Computed values

- CsMnBr3 [P63/mmc]: r²SCAN (remark: not the ground state) highest spin moment of any atom 4.599 μ_B; vs measured: ordered moment 3.5 μB (CsNiCl3 type, for Mn, 4.5 K)
- GdMnSb2O8 [P2]: PBEsol+U highest spin moment of any atom 6.848 μ_B
- Sr2RuCoO6 [C2/m]: HSE06 highest spin moment of any atom 3.174 μ_B
- Co2ZnSi, (110) slab, about 11 Å thick (on the ordered crystal's own axes), with Ni for the outermost Co: PBEsol (remark: doubtful) highest spin moment of any atom 0.121 μ_B
- NiAlS2 [I-42d], (110) surface, 5.5 Å film: r²SCAN highest spin moment of any atom 0.886 μ_B
- Ta2VO6 [P42/mnm]: r2SCAN+rVV10 (remark: not the ground state) highest spin moment of any atom 2.212 μ_B
- WMo2VTe8 [P3m1], neutral Vac_Mo (site 1 of 2), 36-atom cell: rVV10 highest spin moment of any atom 1.028 μ_B
- KCrO2 [C2/m], Sn_Cr, 1 in 8: TASK highest spin moment of any atom 3.145 μ_B
- Mn4SnO8 [C2/m]: PBEsol (remark: not the ground state) highest spin moment of any atom 3.398 μ_B
- UPO4Cl [Cmcm], (001) surface, 3.5 Å film: PBEsol+U highest spin moment of any atom 2.051 μ_B
- Cu2ZrF8 [I422]: r²SCAN highest spin moment of any atom 0.785 μ_B
- CeCuOTe [P4/nmm], (100) surface, 8.1 Å film: TASK highest spin moment of any atom 0.988 μ_B